The (10-11) facet of lithium metatantalate (LiTaO<sub>3</sub>) (space group R3c, #161) (LiNbO<sub>3</sub>-type structure, 16.9 Å slab relaxed in a 1×1 surface cell, corrugated cut interlocking by 0.60 Å, O-terminated on both faces, on one face, O atom 2.00 Å below the outermost atom) was studied in DFT-r2SCAN (remark: may depend on the slab's thickness; the slab may have begun to change phase, so it may depend on the thickness), where its outward displacement from the bulk site equals 0.07 Å, its lateral displacement from the bulk site equals 0.26 Å, its Bader charge equals -1.24 e and its shortest O-Ta distance equals 1.871 Å.
Within PBEsol on rescaled r2SCAN geometries, the Ti_Cu–F_Cu defect pair in copper (Cu) (space group Fm-3m, #225) (108-site supercell, 4.17 Å apart on lattice sites 3.57 Å apart, no shared host neighbours) (remark: the same calculation in r2SCAN missed its lab check on indium's pairs in Cu and Ag) is found to have a binding energy (positive if they attract) of -0.071 eV.
Within r2SCAN + T-matrix and Boltzmann transport, Gd on Ga's site in ZnInGaO4 (space group R3m) (ordered model, neutral, 1e20 defects/cm³) (remark: this method missed its lab check; the real, disordered material conducts heat much less well) is found to have a mean phonon-defect scattering rate from the force-constant change alone (0.5 THz) of 0.0056 ns⁻¹, a mean phonon-defect scattering rate from the force-constant change alone (1 THz) of 0.099 ns⁻¹, a mean phonon-defect scattering rate from the force-constant change alone (1.5 THz) of 0.66 ns⁻¹, a mean phonon-defect scattering rate from the force-constant change alone (2 THz) of 6.0 ns⁻¹, a mean phonon-defect scattering rate from the force-constant change alone (3 THz) of 40 ns⁻¹ and a mean phonon-defect scattering rate from the force-constant change alone (4 THz) of 39 ns⁻¹.
The band of the bend of OH bonded to Al and Hf (the higher in wavenumber of 2 such; one mode per cell) at the reacting site after the step O-H* + Hf(NMe2)4 → O-Hf(NMe2)3* + HNMe2 on AlN(10-10), with one OH on each top Al and one H on each top N (0.9 nm² cell) was studied in DFT-PBEsol (remark: not checked against measurements; the product may have lower forms; rough, from few k-points), where its infrared intensity (per cell, summed over both in-plane directions) equals 170 km/mol.
A C<sub>O</sub>-La<sub>Hf</sub> pair in hafnium zirconate (HfZrO<sub>4</sub>) (space group Pc, #7) (polar orthorhombic, layer-by-layer Hf/Zr ordering on (001), defect charge +1, O site (nearest neighbors: 2 Hf at 2.12–2.24 Å, 2 Zr at 2.15–2.26 Å)) was studied in DFT-r2SCAN (remark: such values missed their lab check), where its initial-state O 1s binding-energy shift from the perfect crystal (one atom 2.4 Å from the defect's centre) equals -0.11 eV, its initial-state O 1s binding-energy shift from the perfect crystal (one atom 2.5 Å from the defect's centre, the lower in value of 2 sorts there) equals 0.19 eV, its initial-state O 1s binding-energy shift from the perfect crystal (one atom 2.5 Å from the defect's centre, the higher in value of 2 sorts there) equals 1.76 eV, its initial-state O 1s binding-energy shift from the perfect crystal (one atom 2.6 Å from the defect's centre) equals -0.08 eV, its initial-state O 1s binding-energy shift from the perfect crystal (one atom 2.7 Å from the defect's centre, the lower in value of 2 sorts there) equals 0.41 eV and its initial-state O 1s binding-energy shift from the perfect crystal (one atom 2.7 Å from the defect's centre, the higher in value of 2 sorts there) equals 1.77 eV.
Within RPBE, gallium(III) antimonide (GaSb) (space group F-43m, #216) (under (111)[-1-12] shear, all other stress components relaxed) is found to have a true shear stress (at 21% shear strain) of 4.85 GPa, a true shear stress (at 24.5% shear strain) of 5.15 GPa, a true shear stress (at 26.2% shear strain) of 5.18 GPa, a true shear stress (at 28% shear strain) of 5.15 GPa and a true shear stress (at 31.5% shear strain) of 4.64 GPa.
interstitial Ta in a-SiCN:H with 39 at.% H (cell average, taking the minimum-energy configuration from each cell) was studied in HSE06 on r2SCAN geometries (remark: not checked against measurements; the glass is a bond-switching model; an electronic state is unsure), where its transition level above valence band (+3/+2) equals 0.52 eV.
Within HSE06 ΔSCF on r2SCAN+rVV10 geometries, a C atom (in CH3Cl3W; bonded to 3 H and W) of the adsorbed product of the step O-WCl4* + AlMe3 → O-WMeCl3* + AlMe2Cl (earlier: WCl5 binds at O-H and loses Cl as HCl) on silanol-terminated SiO<sub>2</sub> (α-cristobalite, (101) face) with 4.9 single ≡Si–OH sites per nm² (adsorption density 0.61 nm⁻²) (remark: its lab check passed, but had no case like this; the product may have lower forms) is found to have a core-level C 1s binding energy (from the vacuum level of the adsorbate-free surface, calibrated to one measured line) of 289.62 eV.